Computed values

We ran DFT-r2SCAN on Si2CGe [P-4m2] (-1% [100] uniaxial strain) and found that its lowest zone-center optical phonon frequency (negative if imaginary) is 92.58 1/cm.

When Ba2GaO3Cl [P4/nmm] is calculated with MACE-MPA-0 (machine-learned potential), the lowest zone-center optical phonon frequency (negative if imaginary) is 42.30 1/cm.

When rock-salt PbSe [Fm-3m] (+1.8% shear strain between [001] and [110]) is calculated with DFT-HSE06, the lowest zone-center optical phonon frequency (negative if imaginary) is 18.59 1/cm.

We ran DFT-PBEsol on Al4AsSb3 [P-4m2] (-2% uniaxial strain along [100]) and found that its lowest zone-center optical phonon frequency (negative if imaginary) is 53.37 1/cm, its direction-averaged lattice contribution to the thermal conductivity at room temperature is 25.75 W/m·K, its lattice thermal conductivity perpendicular to the c axis at room temperature is 27.39 W/m·K, its lattice thermal conductivity κL along c at room temperature is 22.49 W/m·K and its average κL at room temperature (isotopically pure) is 26.14 W/m·K.

We ran DFT-PBEsol on BaNiSn2Ge [I4mm] and found that its lowest zone-center optical phonon frequency (negative if imaginary) is 91.76 1/cm, its phonon-limited in-plane resistivity ρab at room temperature is 20.80 μΩ·cm, its c-axis ρe-ph at room temperature is 27.33 μΩ·cm, its electron-phonon coupling constant λ is 0.321 and its mean free path le of conduction electrons at room temperature is 9.523 nm.

When In2SnTeO8 [Cmmm] (pressurized to 2 GPa) is calculated with DFT-HSE06, the lowest zone-center optical phonon frequency (negative if imaginary) is 101.0 1/cm.

When BeCd3S4 [I-42m] is calculated with DFT-r2SCAN, the lowest zone-center optical phonon frequency (negative if imaginary) is 62.93 1/cm, the direction-averaged lattice contribution to the thermal conductivity at room temperature is 6.807 W/m·K, the lattice thermal conductivity perpendicular to the c axis at room temperature is 7.098 W/m·K and the average κL at room temperature (isotopically pure) is 7.058 W/m·K.

We ran PET-OMAD-S (machine-learned potential) on TaVNi6 [Cmmm] (uniaxial [100] strain of +3%, laterally clamped) and found that its lowest zone-center optical phonon frequency (negative if imaginary) is 109.1 1/cm.